Simulation summary

| formula | space group | case | theory | remark | γ$_{surf}$ [J m-2] |
|---|---|---|---|---|---|
| Zr$_{4}$Zn$_{2}$S(100) slab | No. 12 | 4.4 Å film | PET-OMat-S (machine-learned potential) | - | 1.61 |
| YPd$_{2}$Sb(10-10) slab | No. 194 | 11.7 Å film | r2SCAN meta-GGA | - | 1.38 |
| Co4CuSe8 | F-43m | (001) surface, 14.6 Å film | vdW-DF3-opt2 | doubtful: it includes the strain energy of another functional's geometry | 0.56 |
| InBN$_{2}$(110) slab | No. 122 | 4.8 Å film | r2SCAN meta-GGA | - | 1.18 |
| BaMg$_{2}$AuZn(100) slab | No. 107 | 4.5 Å film | HSE06 hybrid DFT | doubtful: it includes the strain energy of another functional's geometry | 0.65 |
| La2FeAlO6 | I4/m | (100) surface, 5.4 Å film | HSE06 hybrid DFT | not the ground state | 0.99 |
| TiCrN(100) slab | No. 129 | 7.3 Å film | r2SCAN meta-GGA | doubtful: it includes the strain energy of another functional's geometry | 2.74 |
| HfAu5 | C2/m | (100) surface, 17.6 Å film | HSE12s | doubtful: it includes the strain energy of another functional's geometry | 1.10 |
| Ta$_{2}$Pt$_{4}$Ni$_{3}$(001) slab | No. 12 | 22.6 Å film | r2SCAN meta-GGA | - | 2.56 |
| CoAu5 | P4/mmm | (110) surface, 8.1 Å film | DFT (PBEsol) | - | 1.33 |
| Ti$_{2}$Ge(10-10) slab | No. 194 | 11.6 Å film | r2SCAN+D3(BJ)+SOC | - | 2.62 |
| LaPdGeN(100) slab | No. 129 | 3.9 Å film | vdW-DF-cx | doubtful: it includes the strain energy of another functional's geometry | 1.20 |